Computed values

ordered W₀.₅Mo₀.₅Te₂, ultrathin sheet, +1.5% in-plane uniaxial strain perpendicular to the shortest lattice vector, other dimensions fixed
functional: HSE06@PBE
electron affinity: 3.29 eV

LiCu₂Zn (#123)
functional: GGA-PBE
N(E) within ~0.2 eV of E_F: 0.293 states/eV per atom
average band velocity magnitude at E_F: 10.19 10⁵ m/s
isotropic shear modulus μ (Hill approximation): 34.82 GPa
aggregate Young's modulus Y (VRH): 91.67 GPa
C11: 103.4 GPa
C12: 70.27 GPa

ordered Fe₂As₀.₅P₀.₅ (#99), (001) in-plane biaxial strain of +1.2%
functional: GGA-PBEsol
N(E) within ~0.4 eV of E_F: 0.998 states/eV per atom
largest single-site spin moment (m_max): 2.032 μB
average in-plane stress (tensile positive): 3.055 GPa

ZrHf3Si4 (Pmmm)
functional: LDA
N(E) within ~0.2 eV of E_F: 0.431 states/eV per atom